an O vacancy in amorphous InGaZnO4 of low density (5.24 g/cm³) (168-atom sample no. 7) was studied in r2SCAN + transition-state theory (remark: a learned potential made the glass; not checked against measurements; corrected for the glass's own relaxation; a lower path may be missing), where its log10 of the defect diffusivity in cm²/s, charge +2, 100 °C equals -20.3, its log10 of the defect diffusivity in cm²/s, charge +2, 200 °C equals -16.1, its log10 of the defect diffusivity in cm²/s, charge +2, 300 °C equals -13.3 and its log10 of the defect diffusivity in cm²/s, charge +2, 400 °C equals -11.4.
Within r2SCAN + transition-state theory, an O vacancy in amorphous Ga2O3 (180-atom sample no. 5) (remark: a learned potential made the glass; not checked against measurements) is found to have a log10 of the defect diffusivity in cm²/s, charge +2, 100 °C of -26.5, a log10 of the defect diffusivity in cm²/s, charge +2, 200 °C of -21.0, a log10 of the defect diffusivity in cm²/s, charge +2, 300 °C of -17.5 and a log10 of the defect diffusivity in cm²/s, charge +2, 400 °C of -15.0.
an O vacancy in amorphous In-Ga-Zn oxide (In:Ga:Zn = 4:2:3) (mean over samples) was studied in r2SCAN + transition-state theory (remark: a learned potential made the glass; not checked against measurements), where its trap-limited defect diffusivity at 100 °C as log10(D in cm²/s), EF at the CBM, trapping in charge state 0 equals -18.9, its trap-limited defect diffusivity at 200 °C as log10(D in cm²/s), EF at the CBM, trapping in charge state 0 equals -15.2, its trap-limited defect diffusivity at 300 °C as log10(D in cm²/s), EF at the CBM, trapping in charge state 0 equals -12.8 and its trap-limited defect diffusivity at 400 °C as log10(D in cm²/s), EF at the CBM, trapping in charge state 0 equals -11.1.
an O vacancy in amorphous In-Ga oxide (In:Ga = 1:2) (180-atom sample no. 2) was studied in HSE06 (relaxed in HSE06) + transition-state theory with r2SCAN prefactors (remark: a learned potential made the glass; not checked against measurements; corrected for the glass's own relaxation), where its trap-limited defect diffusivity at 100 °C as log10(D in cm²/s), EF at the CBM, trapping in charge state 0 equals -23.8, its trap-limited defect diffusivity at 200 °C as log10(D in cm²/s), EF at the CBM, trapping in charge state 0 equals -19.1, its trap-limited defect diffusivity at 300 °C as log10(D in cm²/s), EF at the CBM, trapping in charge state 0 equals -16.0 and its trap-limited defect diffusivity at 400 °C as log10(D in cm²/s), EF at the CBM, trapping in charge state 0 equals -13.7.
missing oxygen atom in amorphous In-Ga oxide with an In-to-Ga atomic ratio of 1:5 (180-atom cell, configuration 1) was studied in HSE06 (relaxed in HSE06) + transition-state theory with r2SCAN prefactors (remark: a learned potential made the glass; not checked against measurements), where its log10 of the defect diffusivity in cm²/s, charge +2, 100 °C equals -23.2, its log10 of the defect diffusivity in cm²/s, charge +2, 200 °C equals -18.7, its log10 of the defect diffusivity in cm²/s, charge +2, 300 °C equals -15.7 and its log10 of the defect diffusivity in cm²/s, charge +2, 400 °C equals -13.6.
Within r2SCAN + transition-state theory, missing oxygen atom in amorphous Ga-Zn oxide with an Ga-to-Zn atomic ratio of 1:2 (156-atom cell, configuration 7) (remark: a learned potential made the glass; not checked against measurements; corrected for the glass's own relaxation) is found to have a trap-limited defect diffusivity at 100 °C as log10(D in cm²/s), EF at the CBM, trapping in charge state 0 of -18.6, a trap-limited defect diffusivity at 200 °C as log10(D in cm²/s), EF at the CBM, trapping in charge state 0 of -14.8, a trap-limited defect diffusivity at 300 °C as log10(D in cm²/s), EF at the CBM, trapping in charge state 0 of -12.4 and a trap-limited defect diffusivity at 400 °C as log10(D in cm²/s), EF at the CBM, trapping in charge state 0 of -10.6.
interstitial H in amorphous Ga-Zn oxide (Ga:Zn = 5:1) (174-atom sample no. 3) was studied in HISS + transition-state theory with r2SCAN prefactors (remark: a learned potential made the glass; the activation energy is too high, to judge by measurements), where its trap-limited defect diffusivity at 100 °C as log10(D in cm²/s), EF at the CBM, trapping in charge state -1 equals -28.0, its trap-limited defect diffusivity at 200 °C as log10(D in cm²/s), EF at the CBM, trapping in charge state -1 equals -22.4, its trap-limited defect diffusivity at 300 °C as log10(D in cm²/s), EF at the CBM, trapping in charge state -1 equals -18.7 and its trap-limited defect diffusivity at 400 °C as log10(D in cm²/s), EF at the CBM, trapping in charge state -1 equals -16.0.
H_i defect in amorphous In-Ga-Zn oxide, cation ratio In:Ga:Zn = 2:1:3 (162-atom cell, configuration 7) was studied in r2SCAN + transition-state theory (remark: a learned potential made the glass; the activation energy is too high, to judge by measurements), where its trap-limited defect diffusivity at 100 °C as log10(D in cm²/s), EF at the CBM, trapping in charge state -1 equals -17.7, its trap-limited defect diffusivity at 200 °C as log10(D in cm²/s), EF at the CBM, trapping in charge state -1 equals -14.3, its trap-limited defect diffusivity at 300 °C as log10(D in cm²/s), EF at the CBM, trapping in charge state -1 equals -12.1 and its trap-limited defect diffusivity at 400 °C as log10(D in cm²/s), EF at the CBM, trapping in charge state -1 equals -10.5.
Within HISS + transition-state theory with r2SCAN prefactors, interstitial H in amorphous Ga-Zn oxide (Ga:Zn = 1:1) (162-atom sample no. 3) (remark: a learned potential made the glass; the activation energy is too high, to judge by measurements) is found to have a trap-limited defect diffusivity at 100 °C as log10(D in cm²/s), EF at the CBM, trapping in charge state -1 of -29.8, a trap-limited defect diffusivity at 200 °C as log10(D in cm²/s), EF at the CBM, trapping in charge state -1 of -23.5, a trap-limited defect diffusivity at 300 °C as log10(D in cm²/s), EF at the CBM, trapping in charge state -1 of -19.5 and a trap-limited defect diffusivity at 400 °C as log10(D in cm²/s), EF at the CBM, trapping in charge state -1 of -16.6.
oxygen vacancy (V_O) in amorphous indium gallium zinc oxide with In:Ga:Zn = 10:1:1 (mean over samples) was studied in r2SCAN + transition-state theory (remark: a learned potential made the glass; not checked against measurements), where its trap-limited defect diffusivity at 100 °C as log10(D in cm²/s), EF at the CBM, trapping in charge state 0 equals -18.1, its trap-limited defect diffusivity at 200 °C as log10(D in cm²/s), EF at the CBM, trapping in charge state 0 equals -14.8, its trap-limited defect diffusivity at 300 °C as log10(D in cm²/s), EF at the CBM, trapping in charge state 0 equals -12.6 and its trap-limited defect diffusivity at 400 °C as log10(D in cm²/s), EF at the CBM, trapping in charge state 0 equals -11.1.
Within HSE06 + transition-state theory with r2SCAN prefactors, missing oxygen atom in amorphous Ga-Zn oxide with an Ga-to-Zn atomic ratio of 1:5 (150-atom cell, configuration 4) (remark: a learned potential made the glass; not checked against measurements) is found to have a log10 of the defect diffusivity in cm²/s, charge +2, 100 °C of -20.3, a log10 of the defect diffusivity in cm²/s, charge +2, 200 °C of -16.1, a log10 of the defect diffusivity in cm²/s, charge +2, 300 °C of -13.5 and a log10 of the defect diffusivity in cm²/s, charge +2, 400 °C of -11.6.
Within HSE06 (relaxed in HSE06) + transition-state theory with r2SCAN prefactors, oxygen vacancy (V_O) in amorphous indium gallium zinc oxide with In:Ga:Zn = 3:1:2 (168-atom cell, configuration 4) (remark: a learned potential made the glass; not checked against measurements; corrected for the glass's own relaxation) is found to have a log10 of the defect diffusivity in cm²/s, charge +2, 100 °C of -24.1, a log10 of the defect diffusivity in cm²/s, charge +2, 200 °C of -19.1, a log10 of the defect diffusivity in cm²/s, charge +2, 300 °C of -15.8 and a log10 of the defect diffusivity in cm²/s, charge +2, 400 °C of -13.6.